Simulation summary

With HISS+SOC, we obtain for Na2SrO2(11-20) surface (P-3m1) (11.2 Å thick layer) a computed smallest valence-to-conduction band gap at the same k-point of 3.663 eV.